Simulation summary

A Si atom (bonded to 1 O at 1.64 Å and 3 Si at 2.40 to 2.58 Å; 1.3 Å from the defect's centre; 0.6 Å into the Si from the interface) at an O vacancy (charge 0; 0.3 Å into the Si from the interface) in a stack of SiO2/Si(001) interface was studied in r2SCAN ΔSCF on HSE06 geometries (remark: atoms' shifts narrowly missed their lab check; one small model of the interface; the frozen core made Si's shifts 12% too large in test molecules), where its XPS binding-energy shift of Si 2p from the same atom's defect-free value equals -0.73 eV.